DFT results

## (11-20)-oriented rhombohedral Ta4C2N surface (R-3m, no. 166), 6.2 Å film
MACE-MPA-0 (machine-learned potential) results
surface energy per unit area: 2.6 J/m²